optB88-vdW predicts that ZnSiCl6 [R-3, #148] (lattice parameters set to CdSiCl6 values) has a calculated band gap E_g of 1.96 eV.
HSE06 gives OsNaBr6 [R-3m, #166] (external pressure of 1 GPa) a calculated band gap E_g of 0.96 eV.
PBEsol predicts that GaCr5V6 [Immm, #71] has an average DOS within approximately ±0.4 eV of the Fermi level of 0.879 states/eV per atom, a VRH shear modulus G of 72.10 GPa, a modulus of elasticity (Hill average) of 195.5 GPa, a ν_H of 0.356, a longitudinal wave speed c_L in a polycrystal of 6.676 km/s and a shear sound speed (polycrystalline) of 3.160 km/s.
r²SCAN gives NiCrW [Imma, #74] a volumetric mass density of 13.17 g/cc, an average nearest-neighbor distance of 2.460 Å, a cell length a of 4.567 Å, a lattice constant b of 4.764 Å, a c lattice constant of 6.827 Å and a mean bond length between the Ni site and its 6 nearest neighbours of 2.377 Å.
TASK predicts that silicon tetrabromide [I-43m, #217] (external pressure of 0.5 GPa) has a direction-averaged hole mass m_h (harmonic mean) of 1.773 m_e.
SevenNet-0 (machine-learned potential) predicts that NiPtRhOs [Pmmm, #47] has a lowest ω_opt(Γ) (< 0 if imaginary) of 42.54 cm-1.
rev-vdW-DF2 gives HfVS2Se2 [P-3m1, #164] a calculated band gap E_g of 0.00 eV.
LDA predicts that CuMn2Ge [P4/mmm, #123] (spin spiral with a rotation angle of 90°) has a maximum local spin moment of 2.373 μB and an energy relative to the ferromagnetically initialized state of 54.81 meV per Mn atom.
PBEsol gives Mg3LiAg2 [P4/mmm] an E_form of -0.20 eV/atom.
r²SCAN gives Hf5Ta4Ti [P4/mmm, #123] a volumetric mass density of 13.84 g/cc, an average nearest-neighbor distance of 2.943 Å, a cell length a of 3.562 Å, a c lattice constant of 15.74 Å and a mean bond length between the Hf site and its 8 nearest neighbours of 2.971 Å.
PET-OMat-S (machine-learned potential) predicts that Pb2BaTe2Se [Immm, #71] (lattice parameters set to SrPb2Te2Se values) has an incompressibility of 46 GPa.
HSE12s predicts that bismuth antimonate [Cmmm, #65] has a calculated band gap E_g of 2.09 eV.
rev-vdW-DF2 predicts that CaGe2P2 [R-3m, #166] has an E_form of -0.49 eV/atom.
GW (G0W0 from PBEsol) predicts that Y6ScInN8 [P2/m] (+1.6% uniaxial strain along [100], other dimensions held) has a calculated lowest direct bandgap of 1.133 eV.
PBEsol predicts that Fe3Mn [Pmma, #51] (under uniaxial strain of +3% in the [100] direction) has a calculated band gap E_g of 0.00 eV.
r2SCAN-L predicts that AlBaBr6 [Fm-3m, #225] has an E_form of -1.41 eV/atom.
PET-OMat-S (machine-learned potential) predicts that CoNi4Nb [F-43m, #216] has a mean atomic volume of 12.0 Å^3/atom.
r²SCAN gives InScC3N6 [Cm, #8] a volumetric mass density of 3.655 g/cc, an average nearest-neighbor distance of 1.392 Å, a cell length a of 13.99 Å, a lattice constant b of 3.510 Å, a c lattice constant of 5.183 Å and a β (conventional cell) of 92.65 degrees.
PBEsol+DMFT gives MoKBr6 [R-3m, #166] (lattice parameters set to RbMoBr6 values) a largest paramagnetic-state d-shell local moment at long times of 0.964 μB, a largest instantaneous d-shell magnetic moment of 1.893 μB and a QP mass enhancement of 1.715.
r2SCAN+D3(BJ) predicts that C5H4F2OS2 [C2/c, #15] ((100)-plane biaxial strain: +1.5%, cell clamped out of plane) has an E_strain of 0.469 meV per atom and an avg. in-plane stress (+ = tension) of 0.380 GPa.
PBEsol predicts that Zn4STe3 [R3m, #160] has a cell length a of 4.177 Å, a c lattice constant of 40.84 Å, a volumetric mass density of 5.461 g/cc and an average nearest-neighbor distance of 2.510 Å.
AM05 predicts that Ta5Pb [Cmmm] has an average DOS within approximately ±0.2 eV of the Fermi level of 0.723 states/eV per atom.
HSE06 gives GaBN2 [R3m, #160] a calculated lowest direct bandgap of 4.860 eV and a direction-averaged hole mass m_h (harmonic mean) of 0.561 m_e.
r²SCAN gives Ga2Cr [P6/mmm, #191] a net spin moment of 1.10 μB/atom.
LDA predicts that PtVSe2Te2 [P-6m2, #187] has an average DOS within approximately ±0.2 eV of the Fermi level of 0.778 states/eV per atom, a spin polarization near E_F of -6.04 % and a maximum local spin moment of 0.138 μB.
PBEsol predicts that Ga2B3N3P2 [I-4m2, #119] (external pressure of 3 GPa) (remark: doubtful) has an average DOS within approximately ±0.2 eV of the Fermi level of 0.251 states/eV per atom.
PBEsol predicts that NiMnGe [P63/mmc, #194] (spin spiral with a rotation angle of 90°) (remark: doubtful) has an energy relative to the ferromagnetically initialized state of 32.43 meV per Mn atom.
HSE12s predicts that NiIr2 [P-3m1, #164] has an average DOS within approximately ±0.2 eV of the Fermi level of 0.670 states/eV per atom and an average Fermi velocity of 6.564 10⁵ m/s.
HISS gives UNa2F6 [P321, #150] a calculated band gap E_g of 5.24 eV.
PBEsol predicts that ZrTi4Ir [C2/m] (+0.75% biaxial strain in the (001) plane) has an average DOS within approximately ±0.2 eV of the Fermi level of 1.220 states/eV per atom, an E_strain of 0.991 meV per atom and an avg. in-plane stress (+ = tension) of 1.661 GPa.
TM gives Sc5BiSiSe3S2 [Cm] (remark: doubtful: it includes the strain energy of another functional's geometry) an E_form of -1.37 eV/atom.
r²SCAN predicts that SnGeTe2 [P4/mmm, #123] has an E_form of -0.10 eV/atom.